Computed values

Zn2Fe(PO4)2 (P-3) by r2SCAN+U (remark: the magnetic order is undecided) -> max. atomic moment 3.54 Bohr magnetons, Js 0.30 T, ferromagnetic stabilization energy relative to the lowest competing magnetic order 0.0 meV per magnetic atom
SbAsBr6 (R3) by r2SCAN+D3 -> electron DOS mass 2.45 m_0, minimum directional electron effective mass 0.852 m_0, electron effective mass in the heaviest direction 1.20 m_0, interband spacing to the next-higher band at the electron band edge 0.34 eV, valence-band DOS effective mass 0.746 m_0, hole effective mass in the lightest direction 0.707 m_0
GeCl2 (R-3) by r2SCAN+rVV10 -> volume per atom 27.8 A^3/atom
TaO2(ClO2) (Cc) by r2SCAN+rVV10 -> ΔHf -1.65 eV/atom
RbF·H2O (Pnma) by at 0 K, the Pockels tensor -> maximum rij^S 0.00 pm/V, largest clamped electro-optic figure of merit n³r/ε with ε along the field 0.00 pm/V, n³r^S in the optimum orientation 0.0 pm/V
Ca2BCF3 (Cmce), start: r²SCAN by G0W0@r2SCAN -> minimum direct G0W0 band gap (r2SCAN starting point) 2.13 eV, direct QP gap minus fundamental QP gap (G_0W_0 from r2SCAN) 0.05 eV
LuCuSnS3 (Cmcm) by DD-r2SCANH with spin-orbit coupling -> energy by which the lowest direct gap exceeds the band gap with the DD-r2SCANH functional 0.62 eV
NiSrPF (P4/nmm) by DFT (r2SCAN) -> ΔHf -2.14 eV/atom